monoclinic HfO2 (P21/c), interstitial Co, net spin 2 μB at charge +3 and 1 μB at charge +2; DFT (r2SCAN) (remark: such values missed their lab check); emission FWHM at 0 K for electron capture in charge state +3: 0.48 eV
β-N4Si3 (P63/m), (Ge_Si–V_N) defect complex, on the N site with 3 Si neighbours at a mean 1.73 Å, net spin 1 μB at charge 0 and 0 μB at charge -1, in a metastable form at charge -1; HISS (remark: such values missed their lab check); emission FWHM at 0 K for electron capture in charge state 0: 0.57 eV; free-to-bound emission linewidth at 0 K (hole capture in charge state -1): 0.57 eV
diamond cubic Si (Fd-3m), Pt on Si's site, net spin 1 μB at charge +1 and 0 μB at charge 0; hybrid DFT (HSE06) (remark: the spin is unsure; such values missed their lab check); free-to-bound emission linewidth at 0 K (hole capture in charge state 0): 0.11 eV
wurtzite GaN (P63mc), Si on N's site, net spin 0 μB at charge +3 and 1 μB at charge +2; DD-r2SCAN (remark: it has rearranged away from the named sites; one charge is never the lowest (negative U); the same atoms are lower as another defect; such values missed their lab check); emission FWHM at 0 K for electron capture in charge state +3: 0.37 eV; free-to-bound emission linewidth at 0 K (hole capture in charge state +2): 0.36 eV
4H-CSi (P63mc), Ti_i, net spin 3 μB at charge +1 and 2 μB at charge 0; DFT (r2SCAN) (remark: the spin is unsure; such values missed their lab check); free-to-bound emission linewidth at 0 K (hole capture in charge state 0): 0.34 eV